the gas-phase dipolar dissociation e⁻ + Ru(CO)$_5$ → Ru(CO)$_4$⁻ + CO⁺ + e⁻ was studied in PBE0-D3(BJ)//ωB97X-D3(BJ) (remark: not checked against measurements), where its thermochemical threshold energy at 0 K equals 13.49 eV.

The Si_Cu + N_i defect complex in Cu (copper) in Fm-3m, #225 (108-atom host supercell) was studied in RPBE on rescaled r2SCAN geometries (remark: not checked against measurements), where its binding energy (of the most stable configuration found, positive if they attract) equals 0.508 eV.

The reaction Si-F + NH3 → Si-NH2 + HF of one molecule with one Si-F bond in fluorinated silicate glass (SiOF) containing 7 at.% F (Si$_{36}$F$_8$O$_{68}$ cell) (evaluated at one typical 1.58 Å bond, with the attacked Si centre forming one Si–F bond (1.58 Å) and three Si–O bonds (1.60, 1.62, 1.62 Å), and the displaced F linked to 1 Si) was studied in r2SCAN on r2SCAN+rVV10 geometries (remark: not checked against measurements; the glass is a bond-switching model), where its energy of the molecule beside the bond before it reacts (relative to the free gas and the empty glass) equals -0.24 eV.

Within r2SCAN meta-GGA, the Al$_{\mathrm{Si}}$–C$_{\mathrm{Si}}$ complex in quartz (silicon dioxide) in P3$_2$21, #154 (charge -1, C1 symmetry, local vibrational mode: the 5th highest of 5, in a phonon gap) (remark: its lab check passed, but had no case like this) is found to have a harmonic wavenumber of 917 cm-1 and a harmonic wavenumber (¹³C in place of ¹²C at the defect's C) of 893 cm-1.

Interstitial Fe in monoclinic HfO2 in P21/c (charge +2, spin 2, about Ci symmetry, nucleus: O with 4 Hf at 2.17 to 2.28 Å, 2.57 Å from the atom with the most spin, mean of 2 alike) was studied in HSE06 hybrid DFT, where its principal ¹⁷O hyperfine value (smallest in size) equals -2.51 MHz, its principal ¹⁷O hyperfine value (middle in size) equals -2.60 MHz, its principal ¹⁷O hyperfine value (largest in size) equals -6.86 MHz and its core-polarization part of the isotropic ¹⁷O hyperfine coupling equals 0.77 MHz.

Ag$_{\mathrm{In}}$ in cubic indium(III) oxide (charge 0, on the In site with 6 O at 2.13 to 2.23 Å, atom: O with 3 In at 2.06 to 2.13 Å and 1 Ag at 2.53 Å, 2.5 Å from the defect) was studied in HSE06 ΔSCF on r2SCAN geometries (remark: such values missed their lab check), where its core-level O 1s binding-energy shift (relative to the perfect crystal) equals -0.62 eV.

Within ωB97M-V//ωB97X-D3(BJ), gaseous IrFCl3 (name: trichlorofluoroiridium) (remark: spin-contaminated) is found to have a change in the cation's energy on relaxing from the neutral's geometry of -1.07 eV.

La$_7$Pt$_3$ intermetallic in P6$_3$mc, #186 (after r2SCAN structural relaxation) was studied in r2SCAN+SOC + Boltzmann transport with a constant mean free path (remark: not checked against measurements), where its transverse orbital magnetoresistance Δρ/ρ (averaged over three axes, with field times mean free path at 100 T nm) equals 6.2 %, its transverse orbital magnetoresistance Δρ/ρ (averaged over three axes, with field times mean free path at 1000 T nm) equals 120 %, its longitudinal orbital magnetoresistance Δρ/ρ (averaged over three axes, with field times mean free path at 100 T nm) equals 3.0 % and its longitudinal orbital magnetoresistance Δρ/ρ (averaged over three axes, with field times mean free path at 1000 T nm) equals 37 %.